- A-type Nd2O3, +0.5% isotropic strain within the (0001) plane: DFT-PBEsol strain normal to the (0001) plane -0.579 %
- Cd2TiGeO6 (R3), +2% biaxial strain in the (0001) plane: DFT-PBE strain normal to the (0001) plane -1.734 %
- Ta3Nb3V2N8 (P3m1), -0.8% biaxial strain in the (0001) plane: DFT-PBEsol strain normal to the (0001) plane 0.291 %
- TiPtSe2Te2 (P3m1, trigonal), +1.5% isotropic strain within the (0001) plane: PBE+D3(BJ) strain normal to the (0001) plane -1.508 %
- hafnium tin sulfide (HfSnS4) (P3m1, trigonal), +2% isotropic strain within the (0001) plane: PBE+D3(BJ) strain normal to the (0001) plane -1.226 %
- HfZrSe3Te (P3m1), +1% biaxial strain in the (0001) plane: r2SCAN+D3(BJ) strain normal to the (0001) plane -0.500 %
- In2Ga2SSe3 (P3m1, trigonal), +1% isotropic strain within the (0001) plane: r2SCAN+D3(BJ) strain normal to the (0001) plane -0.729 %
- Ga3AlO6 (R3), +0.8% biaxial strain in the (0001) plane: DFT-r2SCAN strain normal to the (0001) plane -0.547 %